CaV5O7 (P21) by r2SCAN+U (remark: not an altermagnet) → maximum spin polarization of the current over all directions 0.00 %, largest altermagnetic splitting between spin-up and spin-down bands 0.00 eV, average altermagnetic (AM) splitting of opposite-spin bands 0.000 eV
TbFeSi (Pnma) by DFT-r2SCAN → maximum spin polarization of the current over all directions 0.00 %, largest altermagnetic splitting between spin-up and spin-down bands 0.00 eV, average altermagnetic (AM) splitting of opposite-spin bands 0.000 eV, stabilization energy of the best altermagnetic state over the best non-altermagnetic state -8.7 meV per magnetic atom